Simulation summary

compound; space group; functional; remark; energy of mixing from Rb2CdCl2Br2 and K2CdCl2Br2 in the I4/mmm structure [meV/atom]
K3RbCd2Cl4Br4; Amm2, #38; r2SCAN meta-GGA; doubtful: the cell and its end members may not have kept one structure; 0.838